Within r2SCAN with semicore states, an O atom (bonded to 1 In, 1 Ga and 1 Zn at 1.85 to 2.16 Å) in amorphous In-Ga-Zn oxide (In:Ga:Zn = 4:2:3) (defect-free, quenched sample 5) (remark: such values missed their lab check; a learned potential made the glass) is found to have a quadrupole coupling C_Q of ¹⁷O of 4.63 MHz. Within r2SCAN on r2SCAN+rVV10 geometries, the adsorbed product of the step O-H* + MoOCl4 → O-MoOCl3* + HCl on hydroxylated α-Al2O3(0001), with 15.3 bridging OH per nm² (coverage 0.73 per nm²) (remark: the product may have lower forms) is found to have a shift of the vacuum level by the adsorbate (relative to the adsorbate-free surface) of 1.75 eV. A Ga atom (neighbours O at 1.85, 1.89, 1.92, 2.06 and 2.30 Å; nearest metal Zn at 3.05 Å; 2.83 Å from the defect) at interstitial H (charge +1; as a hydroxyl; nearest metals Zn at 2.5 Å, In at 2.7 Å, Ga at 2.8 Å, Ga at 3.0 Å and In at 3.1 Å) in amorphous In-Ga-Zn-O (In:Ga:Zn = 3:1:2) was studied in LAK ΔSCF on r2SCAN geometries (remark: not checked against measurements; a learned potential made the glass; the structure isn't a minimum in HSE06; without the cell's charged background, about 0.2 eV higher per unit of positive charge), where its core-level Ga 2p binding-energy shift (relative to its element's mean in the defect-free film) equals 0.61 eV. The reaction OH* + EtSH → SEt* + H2O (EtSH = ethanethiol) on amorphous SiO2 with 4.1 OH per nm² (1.45 nm² cell) was studied in optB88-vdW//r2SCAN+rVV10 (remark: r2SCAN+rVV10 missed its lab check on barriers; one patch of a glass that a learned potential made; the slab has a lower form), where its activation barrier (from the adsorbed state) equals 1.75 eV and its transition-state energy (relative to the separated reactants) equals 0.78 eV. Dichlorobis(cyclopentadienyl)hafnium adsorbed on amorphous HfO2 surface bearing 6.7 OH groups per nm² (slab cell with a surface area of 1.19 nm²) was studied in r2SCAN+rVV10 (remark: one patch of a glass that a learned potential made), where its shortest distance from the molecule's Cl to the surface's H equals 2.49 Å and its net Bader charge of the adsorbed molecule equals 0.00 e. Within ωB97M-V//ωB97X-D3(BJ), gaseous MnMe(CO)3 (name: tricarbonyl(methyl)manganese) (remark: not checked against measurements; the double hybrid and the other functionals disagree) is found to have an anion vertical detachment energy of 1.84 eV. Within r2SCAN+rVV10, a 4-atom Mo cluster on TiN(111) terminated by a complete NH layer at the positions of the next N layer (remark: an idealized termination; this method missed its lab check; reactions weren't searched for, so a lower one may exist) is found to have an energy of a form that breaks surface bonds, relative to the lowest intact form of -1.66 eV. Within LAK ΔSCF on r2SCAN geometries, an In atom (neighbours O at 2.10, 2.12, 2.15, 2.23, 2.29 and 2.38 Å; nearest metal Zn at 3.14 Å) in amorphous InGaZnO4 of low density (5.24 g/cm³) (defect-free, quenched sample 5) (remark: not checked against measurements; a learned potential made the glass) is found to have a core-level In 3d binding-energy shift (relative to its element's mean in the defect-free film) of -0.09 eV. Within rev-vdW-DF2, an ordered monolayer of the thiol C4H10S (R-SH → RS* + ½ H2, R = butyl) on bare Mo(110) surface (Γ = 4.09 molecules nm⁻², 2/cell) (remark: this kind of calculation missed its lab check) is found to have a monolayer thickness (from the uncoated surface's top atom to the molecules', not counting H) of 5.7 Å. Within HSE06, a Sc_Si center in β-trisilicon tetranitride (net magnetization 1 μB (q = 0), 0 μB (q = -1)) (remark: such values missed their lab check) is found to have an effective phonon energy (charge 0, along the 0/-1 configuration coordinate) of 57 meV, a relaxation energy (charge -1, from the geometry of charge 0) of 0.83 eV, a Huang Rhys factor (charge -1, from the geometry of charge 0) of 11, an effective phonon energy (charge -1, along the 0/-1 configuration coordinate) of 67 meV and an emission width at 0 K (electron capture at charge 0) of 0.63 eV. Within r2SCAN+rVV10, anatase TiO2:Sn (1 Sn_Ti per 8 f.u.) ((101) film at -2% biaxial strain, space group Cm, the ideal anatase cell's axes) (remark: not checked against measurements; includes local shifts around the defects) is found to have a mean polar displacement of Ti along a of 0.014 Å, a mean polar displacement of Ti along b of 0.000 Å, a mean polar displacement of Ti along c of 0.001 Å and an ionic polarization from formal charges of 1.1 μC/cm². Within HSE06//r2SCAN+rVV10, the reaction HF(g) → HF(surface, split or whole) on fluorinated (0001) surface of wurtzite ZnO (initial bridging F coverage 5.6 nm⁻²) at an adsorbed HF coverage of 1.8 nm⁻² (A = 1.08 nm² per surface cell) (remark: not checked against measurements; a rebuilt layer, which a real surface needn't reach; the polar slab has an unscreened field) is found to have a mean reaction energy (from zero up to this coverage) of -1.41 eV and a mean reaction energy (from 0.9 per nm² up to this coverage) of -1.29 eV. Within r2SCAN on r2SCAN+rVV10 geometries, a free-standing (001)-oriented anatase TiO2 film (I41/amd, 6 cation layers thick) (2×2 cell, with 3 × (O replaced by 2 F) on each face per 57 Å² cell) (remark: not checked against measurements) is found to have a surface energy (mean of both faces, relative to the crystal and free HF and H2O at 0 K) of -0.47 J/m², an energy change from the bare film (per O replaced by 2 F, taking up HF and giving off H2O, negative if favorable) of -1.952 eV and a magnitude of the difference between its faces' vacuum levels of 0.00 eV. Within LC-ωPBE-D3(BJ)/SMD//B3LYP-D4 with no outer waters, the aqueous conversion of [Mn(NH3)(H2O)6]²⁺ (pentagonal bipyramidal, sextet) to [Mn(NH3)(H2O)4]²⁺ (trigonal bipyramidal, sextet) (mass-balanced with liquid-phase water) (remark: not checked against measurements) is found to have a standard Gibbs energy change at 25 °C of -19.4 kJ/mol. The (V_Si + N_C) complex in 4H-carborundum (4H polytype, charge 0, spin 3/2, on the hexagonal site of C and the quasi-cubic site of Si, about Cs symmetry, nucleus: C with 3 Si at 1.84 Å, with the most spin, mean of 3 alike) was studied in r2SCAN on HSE06 geometries (remark: a state with opposed spins is lower; not HSE06's ground state; in a test radical the isotropic part was over 25% off the all-electron value), where its isotropic ¹³C hyperfine coupling a equals 52.4 MHz and its axial ¹³C hyperfine coupling b (A∥ = a + 2b) equals 21.5 MHz. the reaction CH* → C* + H* on Ru(10-11) was studied in optB88-vdW//rev-vdW-DF2 (remark: the same calculation in rev-vdW-DF2 missed its lab check), where its activation barrier from the adsorbed reactant equals 1.01 eV.